Calculated properties

Within r2SCAN meta-GGA, Sm2VO4(PO4) (I-4m2) is found to have a volume of 13.4 Å³ per atom.